When BrCo2P [P-6m2, #187] is calculated with LDA, the average DOS within approximately ±0.2 eV of the Fermi level is 0.526 states/eV per atom and the mean Fermi velocity ⟨v_F⟩ is 2.128 10⁵ m/s.
When GeSiTi (110) [F222, #22] (8.5 Å film) is calculated with RPBE, the average DOS within approximately ±0.2 eV of the Fermi level is 0.533 states/eV per atom.
We ran r²SCAN on O4TiV [Cmmm, #65] and found that its average DOS within approximately ±0.2 eV of the Fermi level is 0.440 states/eV per atom, its spin polarization P close to the Fermi level is 100 % and its maximum site-projected spin moment is 0.845 μB.
When the (110) surface of PtGe2 [Pnnm] (12.7 Å film) is calculated with vdW-DF-cx, the average DOS within approximately ±0.2 eV of the Fermi level is 0.352 states/eV per atom.
We ran GGA-PBE on the (10-10) surface of hcp Hf [P63/mmc] (11.0 Å film) and found that its average DOS within approximately ±0.2 eV of the Fermi level is 1.261 states/eV per atom.
We ran GGA-PBE on MnNb [R-3m, #166] and found that its average DOS within approximately ±0.2 eV of the Fermi level is 0.998 states/eV per atom and its mean Fermi velocity ⟨v_F⟩ is 4.450 10⁵ m/s.
When SiTa2 (101) [I4/mcm, #140] (5.8 Å film) is calculated with GGA-PBEsol, the average DOS within approximately ±0.2 eV of the Fermi level is 0.865 states/eV per atom.
We ran GGA-PBE on ordered Hf0.5ZrTi0.5N (010) [Amm2, #38] (3.8 Å film) and found that its average DOS within approximately ±0.2 eV of the Fermi level is 0.975 states/eV per atom.
We ran GGA-PBE on a (111) film of LiZn (about 14 Å thick, with Ga for the outermost Zn) and found that its average DOS within approximately ±0.2 eV of the Fermi level is 0.303 states/eV per atom.
We ran GGA-PBEsol on FeO (101) [P42/mmc, #131] (7.3 Å film) (remark: not the ground state) and found that its average DOS within approximately ±0.2 eV of the Fermi level is 0.826 states/eV per atom, its spin polarization P close to the Fermi level is -77.12 % and its maximum site-projected spin moment is 3.178 μB.
We ran GGA-PBE on CTaTi (110) [Imma, #74] (8.7 Å film) and found that its average DOS within approximately ±0.2 eV of the Fermi level is 0.631 states/eV per atom.
When Cl6K2Mo (111) [Fm-3m, #225] (16.8 Å film) is calculated with revPBE, the average DOS within approximately ±0.2 eV of the Fermi level is 0.606 states/eV per atom, the spin polarization P close to the Fermi level is 100 % and the maximum site-projected spin moment is 1.684 μB.
We ran GGA-PBE on Ge3PbSi2 (100) [I-4m2, #119] (8.2 Å film) and found that its average DOS within approximately ±0.2 eV of the Fermi level is 0.358 states/eV per atom.
We ran GGA-PBE on a (100) film of IrO2 (about 11 Å thick) and found that its average DOS within approximately ±0.2 eV of the Fermi level is 0.818 states/eV per atom.
When Y2CH2 (11-20) [P-3m1, #164] (5.4 Å film) is calculated with GGA-PBEsol, the average DOS within approximately ±0.2 eV of the Fermi level is 0.285 states/eV per atom.
We ran GGA-PBEsol on CNZr3 (0001) [R-3, #148] (21.1 Å film) and found that its average DOS within approximately ±0.2 eV of the Fermi level is 0.695 states/eV per atom.
We ran GGA-PBEsol on HfN3Zr2 [P-3m1, #164] and found that its average DOS within approximately ±0.2 eV of the Fermi level is 0.299 states/eV per atom, its Hill-averaged shear modulus G_H is 167.0 GPa, its polycrystalline Young's modulus (Hill) is 417.1 GPa, its second-order elastic constant C11 is 487.7 GPa, its second-order elastic constant C12 is 151.1 GPa and its second-order elastic constant C13 is 192.0 GPa.
We ran GGA-PBEsol on CrPdSb2 [P-3m1, #164] and found that its average DOS within approximately ±0.2 eV of the Fermi level is 0.657 states/eV per atom, its mean Fermi velocity ⟨v_F⟩ is 5.153 10⁵ m/s, its spin polarization P close to the Fermi level is -8.16 % and its maximum site-projected spin moment is 2.887 μB.
We ran GGA-PBEsol on HgPt3 (111) [Pm-3m, #221] (4.6 Å film) and found that its average DOS within approximately ±0.2 eV of the Fermi level is 1.297 states/eV per atom.
When rock-salt CTi (001) (8.6 Å film) is calculated with GGA-PBE, the average DOS within approximately ±0.2 eV of the Fermi level is 0.174 states/eV per atom.
We ran GGA-PBE on Ge2NiPd (100) [Pmn21, #31] (7.1 Å film) and found that its average DOS within approximately ±0.2 eV of the Fermi level is 0.481 states/eV per atom.
When a (110) film of Au (about 13 Å thick) is calculated with LDA, the average DOS within approximately ±0.2 eV of the Fermi level is 0.292 states/eV per atom.
When GaIn2 [I4/mmm, #139] is calculated with r²SCAN+D3(BJ), the average DOS within approximately ±0.2 eV of the Fermi level is 0.372 states/eV per atom and the mean Fermi velocity ⟨v_F⟩ is 12.12 10⁵ m/s.
We ran GGA-PBE on Ag5Mg2 (001) [C2/m, #12] (13.2 Å film) and found that its average DOS within approximately ±0.2 eV of the Fermi level is 0.315 states/eV per atom.
When In (0001) [R-3m, #166] (5.7 Å film) is calculated with GGA-PBE (remark: doubtful: the k-mesh, or the interpolation on it, may be too coarse), the average DOS within approximately ±0.2 eV of the Fermi level is 0.726 states/eV per atom.
When NiPtSi2 (010) [Pmc21, #26] (5.9 Å film) is calculated with r²SCAN, the average DOS within approximately ±0.2 eV of the Fermi level is 0.617 states/eV per atom.
When Au3Cd2 [C2/m, #12] is calculated with revPBE, the average DOS within approximately ±0.2 eV of the Fermi level is 0.253 states/eV per atom.
We ran GGA-PBE on NiAs-type CrSb (11-20) [P63/mmc, #194] (8.0 Å film) and found that its average DOS within approximately ±0.2 eV of the Fermi level is 0.558 states/eV per atom, its spin polarization P close to the Fermi level is 60.02 % and its maximum site-projected spin moment is 3.081 μB.
When GeMg5 (10-10) [R32, #155] (6.3 Å film) is calculated with GGA-PBE, the average DOS within approximately ±0.2 eV of the Fermi level is 0.464 states/eV per atom.
When a sheet of PtSe2Te2V [Cm, #8] (2 layers) is calculated with vdW-DF-cx, the average DOS within approximately ±0.2 eV of the Fermi level is 0.536 states/eV per atom, the spin polarization P close to the Fermi level is 51.24 % and the maximum site-projected spin moment is 1.012 μB.
When AuGeY [P63mc, #186] is calculated with GGA-PBEsol, the average DOS within approximately ±0.2 eV of the Fermi level is 0.248 states/eV per atom.
When hcp Ru is calculated with WC, the average DOS within approximately ±0.2 eV of the Fermi level is 0.785 states/eV per atom.